First-principles data

## cubic ScPtAgIn intermetallic (F$\bar{4}$3m), (110) surface plane, 11.6-Å-thick slab
TM results
work function: 4.17 eV

## B2 OsAl, (110) surface plane, 12.7-Å-thick slab
r²SCAN+rVV10 results
work function: 5.01 eV

## tetragonal GeSiO$_4$ (P$\bar{4}$2$_1$m), (001) surface plane, 16.7-Å-thick slab
r2SCAN results
ionization energy: 6.63 eV

## monoclinic CdSnSiO$_5$ (C2/c), Ga dopant on a Si site, 1/4 substitution
PBEsol results
net spin magnetisation per cell: 1 Bohr magnetons
largest local magnetic moment (spin contribution): 0.162 Bohr magnetons

## trigonal BaSrAg$_2$Zn$_2$ intermetallic (P$\bar{3}$m1), neutral Sr vacancy defect, 24-atom supercell, elemental reference states
HSE06 results
remark: doubtful: it includes the strain energy of another functional's geometry
formation energy: 2.24 eV

## triclinic lead cadmium sulfide PbCdS$_2$ (P1), Zn dopant on a Cd site (site 3 of 3), 1/6 substitution
MACE-MPA-0+D3(BJ) (machine-learned potential) results
ΔE$_{sub}$: 0.26 eV

## cubic ScZrRh$_2$ intermetallic (Fm$\bar{3}$m), Hf dopant on a Zr site, 1/8 substitution
HSE06 results
DOS near E$_F$ (about ±0.4 eV): 0.613 states/eV per atom

## tetragonal FePt$_4$Pd$_4$ intermetallic (I4/mmm), (110) surface plane, 11.6-Å-thick slab
LDA results
remark: doubtful: it includes the strain energy of another functional's geometry
surface energy: 2.12 J m⁻²